r2SCAN+rVV10 gives tetragonal (P42/nmc) ZrO2 with Tb on 12.5% of the cation sites and compensating vacancies on 3.12% of the O sites (stress-free, one quasi-random Zr28Tb4O62 cell) (remark: not checked against measurements) a shortest pseudocubic lattice parameter of 5.134 Å, a length of the middle pseudocubic axis of 5.135 Å and a longest pseudocubic axis of 5.164 Å.
r2SCAN-D4/SMD//B3LYP-D4 gives the aqueous cleavage of the Ge-Ge bond of Ge(GeH3)(OH)2-GeH3 (a cluster model of germanium) by F⁻ (2 further explicit waters, etchant at 1 mol/L, associative path) (remark: this method missed its lab check; the change with temperature is unreliable; ωB97M-V's barriers for Ge and SiGe are far above those from measured etch rates) a common logarithm of the transition-state theory (TST) rate per bond per second in 1 molar etchant at 80 °C of -1.4.
DD-RSH-CAM predicts that Sr on La's site in rhombohedral LaAlO3 [R-3c] has a nearest-neighbour distance dNN of Sr (neighbour: O), charge +1 of 2.61 Å, an off-centre displacement of the Sr atom at charge +1 of 0.07 Å, a nearest-neighbour distance dNN of Sr (neighbour: O), charge -1 of 2.57 Å and an off-centre displacement of the Sr atom at charge -1 of 0.00 Å.
DD-PBE0 on HSE06 geometries gives the point defect Sr_{Hf} in HfZrO4 [Pc] (polar orthorhombic phase, Hf and Zr in alternate (001) planes, charge -1, spin 1/2, about C1 symmetry, nucleus: Zr with 7 O at 2.01 to 2.35 Å, 2.1 Å from the atom with the most spin) (remark: this charge is never the stable one; the isotropic part is numerically unsure by about 3 MHz; the isotropic part lacks core polarization) a ⁹¹Zr Fermi contact term A_iso of 13.6 MHz.
HSE06-D3(BJ)//r2SCAN+rVV10 gives the reaction O-Si(NMe2)3* + NH3 → O-Si(NH2)(NMe2)2* + HNMe2 (co-reactant's ligand exchange; following O-H* + Si(NMe2)4 → O-Si(NMe2)3* + HNMe2; the grafted Si is bonded to one O of the surface) on α-cristobalite SiO2(101) surface with 4.9 single silanol groups/nm² (cell area 1.63 nm²) a lowest unoccupied orbital energy of the slab on the vacuum scale after the step, once any gaseous product has left of -0.82 eV.
r2SCAN+rVV10 gives halite-type AlN with yttrium replacing 25% of the host cations (no applied stress, one SQS realization with cell contents Al36Y12N48) (remark: this method missed its lab check) an energy relative to the wurtzite phase of 242.2 meV per formula unit.
r²SCAN predicts that the Si_Cu substitutional defect at the Σ5(210)[001] STGB in fcc Cu (0 K tensile test normal to the GB at fixed cross section, one Si solute per 0.14 nm² of GB, bicrystal model with 30 sites, 3.6 Å smallest width and 12 Å GB spacing, elongation relative to the clean bicrystal, tension positive) has a tensile stress at 0% strain of -0.9 GPa, a tensile stress at 3% strain of 5.1 GPa, a tensile stress at 6% strain of 10.1 GPa, a tensile stress at 9% strain of 14.1 GPa, a tensile stress at 12% strain of 16.5 GPa and a tensile stress at 13.5% strain of 17.2 GPa.
HSE predicts that the point defect Au_{Al} in Al7BN8 [Cm] (ordered alloy, Wyckoff position 4b, coordinated by 4 N at an average distance of 1.90 Å) (remark: spin-orbit coupling matters here, and is left out; less sure for a partly filled d or f shell; the host's gap may be too narrow) has a transition level ε(+1/0) measured from the VBM of 1.38 eV and a transition level ε(+1/0) measured down from the CBM of 3.66 eV.
optB88-vdW//rev-vdW-DF2 gives MoI4 adsorbed on the silicon-terminated (112) face of tetragonal MoSi2 already covered with 5.6 iodine atoms per square nanometer (supercell area of 1.24 nm²) (remark: the same calculation in rev-vdW-DF2 missed its lab check on clean surfaces; the surface itself rearranges; an adsorbed state may be short-lived; the search may have missed a lower arrangement of the layer) an adsorption energy E_ads (negative = bound) of -0.71 eV.
RPBE ΔSCF on r2SCAN+rVV10 geometries predicts that a C atom (bonded to H and 2 C; one of 3 alike) of intact adsorbed Pt(MeCp)Me3 on bare (100) face of TiN (adsorbed at an areal density of 0.86/nm²) (remark: not checked against measurements; partly dissociated, with a bond stretched by over 18%) has a core-level C 1s binding-energy shift (relative to C bonded to H, 2 C and Pt in gaseous Pt(MeCp)Me3, a mean over 3 such atoms, after adding the adsorbate-free surface's work function) of -2.97 eV.
ωB97M(2) with measured sublimation enthalpies and rev-vdW-DF2's formation energy of the solid gives the conversion of 5 gaseous MoOCl4, 3 gaseous SiCl4 and 21 gaseous H2 into solid Mo5Si3, 32 gaseous HCl and 5 gaseous H2O (remark: the same calculation in ωB97M-V missed its lab check) a reaction enthalpy ΔH at T = 298 K of 3.73 eV.
r2SCAN+rVV10 gives the band of the symmetric C-H stretch of CH3 bonded to C (3 modes per cell) at the reacting site before the step O-SiH2(NHtBu)* + H2O → O-SiH2(OH)* + tBuNH2 (earlier: SiH2(NHtBu)2 binds at O-H and loses NHtBu as tBuNH2) on a-InGaZnO4 surface at a coverage of 6.9 OH/nm² (1.2 nm² surface cell) (remark: not checked against measurements; one small patch, and a learned potential made the glass) an infrared intensity I⊥ (per cell, field perpendicular to the surface plane) of 11 km/mol.
B2GP-PLYP-D3(BJ)//ωB97X-D3(BJ) gives the gas-phase dissociative electron attachment e⁻ + MoCl(NCMe)2 → Mo(NCMe)2 + Cl⁻ (NCMe: acetonitrile) (remark: not checked against measurements) a thermochemical reaction threshold ΔE(0 K) of 1.28 eV.
PBEsol on r2SCAN geometries predicts that the point defect Cd_{Ti} in Ti3SiC2 [P6_3/mmc] (most stable of the symmetry-inequivalent sites) (remark: not checked against measurements) has a solution energy of Cd relative to bulk Cd and bulk Ti of 4.66 eV.
r²SCAN gives a Ga atom (bonded to 5 O; to 6 O without the defect; 3.89 Å from the defect) at an O vacancy (charge +2; the missing O was bonded to 3 Ga; nearest metals Ga at 1.7 Å, Ga at 2.4 Å, Ga at 2.7 Å, Ga at 2.9 Å and Ga at 3.2 Å) in amorphous GaZnO_x (Ga/Zn = 5/1) (remark: not checked against measurements; a learned potential made the glass; without the cell's charged background, about 0.2 eV higher per unit of positive charge; with the core hole its sign may differ) an initial-state ΔBE(Ga 1s) vs. the Ga mean in the defect-free film of -0.37 eV and an initial-state ΔBE(Ga 1s) vs. the same atom without the defect of 0.22 eV.
collision-limit rate theory on ωB97M-V//ωB97X-D3(BJ) predicts that the homogeneous gas-phase protolytic reaction between InF3 and H2O2 producing In(OOH)F2 and HF (remark: this method missed its lab check on rates; no saddle was found, and the real rate may be far lower) has a log10 per-collision reaction probability (upper bound, 100 °C, high-pressure limit) of -3.4, a log10 per-collision reaction probability (upper bound, 200 °C, high-pressure limit) of -2.7, a log10 per-collision reaction probability (upper bound, 300 °C, high-pressure limit) of -2.3 and a log10 per-collision reaction probability (upper bound, 400 °C, high-pressure limit) of -1.9.